Calculated properties

Task: estimate the ωB97M-V/SMD//B3LYP-D4 result for the reaction of water with Ge(OH)₃-OSiH₃ (SiGe oxide cluster model) that breaks the Ge–O bond in aqueous solution (associative mechanism, in pure water, 6 extra water molecules treated explicitly) (remark: this method missed its lab check).
Answer: Gibbs energy barrier at 25 °C (largest rise from the reactants or any minimum reached first) 44.0 kJ/mol and log10 of the Eyring rate per bond in s⁻¹ (25 °C, in pure water) 5.1

Q: What does r2SCAN ΔSCF on r2SCAN+rVV10 geometries give for an O atom (in C2H3O2; bonded to C, and to Al of the surface; accepting an H bond from O; one of 2 alike) of reacted acetic acid (split into C2H3O2 (on Al) and H (on O)) on pristine (11̄02) facet of α-phase Al₂O₃ (adsorbed at an areal density of 0.82/nm²) (remark: not checked against measurements; other products may be lower)?
A: The core-level O 1s binding-energy shift (relative to O bonded to C in gaseous AcOH) is -0.43 eV, the initial-state part of the O 1s shift (relative to O bonded to C in gaseous AcOH) is 0.90 eV and the final-state (screening) part of the O 1s shift (relative to O bonded to C in gaseous AcOH) is -1.33 eV.

Q: What does r2SCAN give for a chlorine interstitial defect in Mo1 N1 (Pnma) (competing low-energy geometry, Cl_N plus the kicked-out N in an off-lattice position, Cl coordination: 6 Mo + 8 N, d(Cl–nearest ideal N site) = 0.10 Å) (remark: rough, from a coarse k-mesh)?
A: The relaxation volume is 20.5 Å³.

Q: What does DD-PBE0 on HSE06 geometries give for substitutional fluorine on the oxygen site paired with substitutional fluorine on the oxygen site in rutile TiO₂ (charge 0, spin 1, about C2 symmetry, nucleus: Ti with 6 O at 2.00 to 2.03 Å, with the most spin, mean of 2 alike) (remark: not checked against measurements)?
A: The quadrupole coupling eQVzz/h of ⁴⁷Ti is 26.3 MHz.

Task: estimate the B3LYP-D4/C-PCM result for the aqueous cleavage of the In-P bond of In(OH)2(H2O)-PH2 (a cluster model of InP) by acid hydrolysis with H3O⁺ (no further explicit waters, etchant at 1 mol/L, hydrolysis) (remark: this method missed its lab check; the metal has fewer neighbors than in many solids, so may react far more easily than its film; the metal may hold too few waters; with so few waters the barrier may be far off; ωB97M-V's barriers on metals are below measured ones).
Answer: Gibbs energy rise at 25 °C (between the two points that set ωB97M-V's barrier) 100.1 kJ/mol

Q: What does r2SCAN on HSE06 geometries give for a substitutional magnesium atom paired with a substitutional oxygen atom in diamond (C) (charge -1, spin 1/2, about Cs symmetry, nucleus: C with 4 C at 1.53 to 1.54 Å, 3.7 Å from the atom with the most spin, mean of 2 alike)?
A: The net spin on the atom (in its Voronoi cell) is 0.011 electrons.

Q: What does r2SCAN ΔSCF on r2SCAN+rVV10 geometries give for a C atom (in C4H10Ga; bonded to 3 H and C; one of 2 alike) of the adsorbed product of the step GaEt3 → GaEt2* + Et* on bare TiN(100) (coverage 0.86 per nm²) (remark: its lab check passed, but had no case like this; the product may have lower forms; the hole is probably overscreened in this small cell; a charge-transfer final state, so the main line may lie higher)?
A: The core-level C 1s binding energy (from the Fermi level, calibrated to one measured line) is 285.61 eV.

Q: What does HISS give for substitutional carbon on the oxygen site in Mg1 O1 (total magnetization (μB): 2 for q = +2, 3 for q = +1) (remark: one charge is never the lowest (negative U); a lower electronic state was found; such values missed their lab check)?
A: The relaxation energy (charge +1, from the geometry of charge +2) is 5.23 eV.

Task: estimate the rev-vdW-DF2 result for atomic O adsorbed on stepped Rh(211) (weakest-bound O at 9.9 atoms/nm² (7/cell), most stable site, others still adsorbed).
Answer: vibrational frequency of O in the fixed host (lowest of three modes) 404 cm⁻¹, vibrational frequency of O in the fixed host (middle of three modes) 440 cm⁻¹ and vibrational frequency of O in the fixed host (highest of three modes) 482 cm⁻¹

Q: What does DD-r2SCAN give for substitutional carbon on the oxygen site in O1 Zn1 (spin magnetic moments of 0 and 1 μB in charge states +6 and +5, respectively, metastable in charge state +6) (remark: one charge is never the lowest (negative U); an unsure charge correction; such values missed their lab check)?
A: The relaxation energy (charge +6, from the geometry of charge +5) is 1.64 eV.

Task: estimate the r2SCAN+rVV10 on rescaled r2SCAN geometries result for helium trapped by the titanium vacancy in Si2 Ti1 (Cmcm) (remark: not checked against measurements).
Answer: log10 of the vacancies per host atom needed to trap half of the He (100 °C) -41.3, log10 of the vacancies per host atom needed to trap half of the He (400 °C) -23.3 and log10 of the vacancies per host atom needed to trap half of the He (800 °C) -14.9

Q: What does r2SCAN give for GaN:In (16.7 cat%), layered hexagonal structure with the layers fixed flat (epitaxial constraint: wurtzite-phase (0001), biaxial strain -2%, single quasirandom configuration, Ga₄₀In₈N₄₈) (remark: not checked against measurements)?
A: The lattice constant a is 3.179 Å and the lattice constant c is 5.792 Å.

Q: What does HSE06 ΔSCF on r2SCAN geometries give for an O atom (of a hydroxyl; neighbours In at 2.20 Å (which has 5 O), In at 2.22 Å (5 O), In at 2.40 Å (6 O); H at 1.003 Å; 1.0 Å from the defect) at interstitial H (charge +1; as a hydroxyl; nearest metals In at 2.6 Å, Ga at 2.7 Å, In at 2.7 Å, In at 2.8 Å and In at 2.8 Å) in a-InGaZnO (In:Ga:Zn = 3:1:1) (remark: a learned potential made the glass; without the cell's charged background, about 0.2 eV higher per unit of positive charge)?
A: The core-level O 1s binding-energy shift (relative to its element's mean in the defect-free film) is 1.02 eV.

Q: What does PBEsol on HSE06 geometries give for Al on Y's site next to Ca on Y's site in cubic Y2O3 (Ia-3) (charge 0, spin 1/2, on the Y site with 6 O at a mean 2.28 Å and the Y site with 6 O at a mean 2.28 Å, about C1 symmetry, nucleus: Al with 4 O at 1.83 to 1.88 Å, part of the defect, 2.86 Å from the atom with the most spin) (remark: a lower, rearranged state exists)?
A: The quadrupole coupling eQVzz/h of ²⁷Al is -4.00 MHz and the net spin on the atom (in its Voronoi cell) is -0.005 electrons.

Task: estimate the r2SCAN result for an O atom (bonded to 2 Ga and 1 Zn; 2.97 Å from the defect) at an O vacancy (charge +2; the missing O was bonded to 2 In, 1 Ga and 1 Zn; nearest metals In at 2.3 Å, In at 2.6 Å, Zn at 2.7 Å, Ga at 2.7 Å and In at 3.4 Å) in a-InGaZnO (In:Ga:Zn = 2:3:1) (remark: such values missed their lab check; a learned potential made the glass).
Answer: quadrupole coupling C_Q of ¹⁷O 6.08 MHz and field-gradient asymmetry η 0.25

Task: estimate the DD-PBE0 on HSE06 geometries result for substitutional fluorine on the oxygen site paired with substitutional titanium on the hafnium site in Hf1 O4 Zr1 (Pc) (polar orthorhombic phase, Hf and Zr in alternate (001) planes, charge +2, spin 1/2, on the O site with 1 Hf and 2 Zr at a mean 2.11 Å, about C1 symmetry, nucleus: Ti with 6 O at 1.88 to 2.11 Å and 1 F at 2.44 Å, part of the defect, 2.1 Å from the atom with the most spin) (remark: transition-metal guests' couplings missed their lab check; the orbital term is left out, and may be large).
Answer: axial ⁴⁷Ti hyperfine coupling b (A∥ = a + 2b) 0.21 MHz